Computed values

At the PBEsol ΔSCF on r2SCAN+rVV10 geometries level, a C atom (bonded to 2 H and 2 C; one of 2 alike) of intact adsorbed BuNH2 on dried amorphous SiO2, with strained, exposed Si and 1.4 free OH per nm² (coverage 0.69 per nm²) (remark: not checked against measurements; one small patch, and a learned potential made the glass; the surface is metastable, as it has a lower form) shows a core-level C 1s binding-energy shift (relative to C bonded to 2 H and 2 C in gaseous BuNH2, 1.52 and 1.52 Å from its heavy neighbours) of 0.21 eV.